* hexagonal N1 Nb1 in P-6m2, C at a vacancy trap on the Nb sublattice, 1-fold N-coordinated C, matrix N moved away from the lattice positions: r2SCAN nearest C–N separation 1.32 angstrom, d(C–V_N) with the vacancy at the nearest ideal N site 0.08 angstrom, C displacement from the center of the nearest Nb vacancy 2.3 angstrom
* the reaction HCOOH* → CHOH* + O* on Ir(111) precovered with 2.5 Me-amd per nm², 1.61 nm² cell, Me-amd: N,N'-dimethylacetamidinate: harmonic transition-state theory on rev-vdW-DF2 (remark: this method missed its lab check on clean surfaces' barriers; any barrier to entering the layer is left out) log10(s_r) at 300 °C, with s_r the reactive sticking coefficient without blocking by the layer -5.8
* Σ5 (310)[001] symmetric tilt CSL boundary in L1₂ Al3Sc with Al substituted by Ni, area per solute atom of 1.06 nm²: r2SCAN (remark: not checked against measurements) min E_seg vs. substitutional solute in bulk Al3Sc (E_seg < 0: segregation favored) -1.19 eV
* thermally driven Mo ALD on Mo(111) with a dose of Mo(N(CH3)2)4 followed by a dose of O2, doses: 10 Pa for 2 s then 100 Pa for 10 s, with 5 s purges: a mean-field microkinetic model on r2SCAN+rVV10//rev-vdW-DF2 (worse than guessing on published processes) (remark: this model missed its lab check; the growth of metal is probably false, as such processes give oxides; the model has no sink for the precursor's carbon, so any that stays limits growth; no sign that the precursor is stable; saturation is unsure, as dense layers rebuild the surface) upper edge of the ALD window within the scanned range of 50 to 400 °C 400 °C
* surface reaction SiH3CH3(ads) → SiH2CH3(ads) + H(ads) on Ni/Si-terminated NiSi(111) initially covered with CO at 8.6 per nm², lateral cell area: 1.16 nm²: RPBE//rev-vdW-DF2 (remark: the surface itself rearranges; the reactant is unbound in this method, so this means little) activation barrier relative to the adsorbed reactant 1.49 eV
* tetragonal Al3 Ru2 in I4/mmm, Co_Ru center, Δμ_i ≤ 0 and vacancy E_f ≥ 0 as the only bounds on the rich limits, no limits from other compounds: RPBE on r2SCAN geometries (remark: not checked against measurements) dissolution energy of Co from bulk Co (Ru-rich) 0.51 eV, dissolution energy of Co from bulk Co (Al-rich) -1.17 eV
* clean Si(001)-2×1, strained by +3.0% in its plane, neutral C atom on Si's site, lateral cell size 2.51 nm²: r2SCAN+rVV10 (remark: a bare dimer is flat rather than buckled in some state; its k-points omit Γ, so the gap may be too wide; on this stretched face a flat dimer may be lower) highest occupied level of the slab (with C in the third atomic layer (between the dimer rows), relative to vacuum) -5.04 eV, lowest unoccupied level of the slab (with C in the third atomic layer (between the dimer rows), relative to vacuum) -4.71 eV, highest occupied level of the slab (with C in the third atomic layer (under a dimer row), relative to vacuum) -5.06 eV, lowest unoccupied level of the slab (with C in the third atomic layer (under a dimer row), relative to vacuum) -4.79 eV
* P segregant at the N-terminated Ir(111)/WC-type TaN(0001) coincidence interface, 1.02 nm² of interface per solute atom, surface cell ratio 16:13, relative rotation 13.9°, residual TaN strain 2.7% / 2.7%: RPBE (remark: not checked against measurements; an idealized interface, with no sites tried inside the TaN) segregation energy at the preferred site with respect to the substitutional position in bulk Ir (negative = exothermic) -2.41 eV
* In-Zn-O in the amorphous phase (In:Zn at. ratio 5:1), In atom (with a share of the trapped electrons; neighbours O at 2.10, 2.13, 2.17 and 2.22 Å; nearest metal Zn at 2.98 Å; 1.97 Å from the defect) at an O vacancy (charge 0; the missing O was bonded to 3 In and 1 Zn; nearest metals In at 2.0 Å, In at 2.2 Å, In at 2.5 Å, Zn at 3.3 Å and In at 3.5 Å): LAK ΔSCF on r2SCAN geometries (remark: not checked against measurements; a learned potential made the glass; it may ionize in a larger cell) In 3d BE shift vs. mean In BE of the defect-free film -0.75 eV
* interstitial H close to the interface of Al2O3 on the In-terminated (001) surface of InP, 1.5 Å into the InP from interface 2, the lower cation-terminated (001) face of InP against Al2O3, bonded to 1 P at charge +1, bonded to 2 In at charge -1: r2SCAN (remark: one site in one model; the same calculation in HSE06 missed its lab check) disproportionation energy U_eff for 2 D^q → D^(q+1) + D^(q−1), q = 0 -0.20 eV
* reaction [Hf(OH)6]²⁻ + C6H6O3 ⇌ [Hf(C6H5O3)(OH)5]²⁻ + H2O in aqueous solution, ligand, in any protonation state: maltolate: ωB97M-V/SMD//B3LYP-D4 with no outer waters (remark: not checked against measurements, and ωB97M-V/SMD's mean absolute error on binding constants is 9.3 log units) log K_eq at 25 °C 4.0, standard free energy of reaction (ΔG°_r, 25 °C) -22.9 kJ/mol
* adsorbate-free β-Ga2O3(010), etch step *Ga + *OH + HF(g) → *Ga-F + H2O(g) (HF turning OH into H2O; once the site has reacted with 1 HF), 1.37 nm² slab model: r2SCAN+rVV10 (remark: the surface is metastable, as it has a lower form) length of the newly formed Ga–F bond in the product 1.92 angstrom
* regular O atom near the a-Al2O3/a-InGaZn4O7 interface, 3.0 Å into the amorphous Al2O3 from interface 1, total charge +1, reaction: O-H → H on another O, sought towards the channel's middle: HSE06 (remark: one path at one site in one model; the top is that of the reactants' approach, before the bond breaks; not checked against measurements) E_TS − E_IS 0.25 eV, E_TS − E_FS 1.60 eV
* CF2 adsorbate on a hydroxylated monoclinic ZrO2(001) surface with a bridging OH coverage of 7.5 per nm², associative (non-dissociative) adsorption at 0.93 nm⁻²: ωB97M-V//r2SCAN+rVV10 (remark: not checked against measurements; at best metastable, as a reacted form is lower in r2SCAN+rVV10) adsorption energy, defined as E(adsorbate/surface) − E(surface) − E(free adsorbate) -1.33 eV
* amorphous Ga-Zn oxide (Ga:Zn = 1:1), Ga atom (bonded to 4 O; to 5 O without the defect; 3.83 Å from the defect) at interstitial H (charge -1; as a hydroxyl; nearest metals Ga at 2.4 Å, Zn at 2.5 Å, Zn at 2.5 Å, Ga at 2.8 Å and Ga at 3.0 Å): LAK on r2SCAN geometries (remark: such values missed their lab check; a learned potential made the glass; metals trap two of the electrons; the sign means little, as η is near 1) NQCC C_Q for Ga-71 16.6 MHz
* atomic N adsorbed on GaN(10-10), with one NH2 on each top Ga and one H on each top N, surface coverage 1.01 /nm²: r2SCAN+rVV10 (remark: at best metastable, as a reacted form is lower in r2SCAN+rVV10) Bader charge on the adsorbate (net, positive for electron loss) -0.55 e, VL shift upon adsorption 0.25 eV, absolute net spin population of the adsorbate from Hirshfeld analysis 0.77 μB